{"compound": "Cu-Ag compound Cu5Ag", "space_group": "P-6m2, hexagonal", "method": "DFT-PBEsol", "volume [Å³ per atom]": 12.4}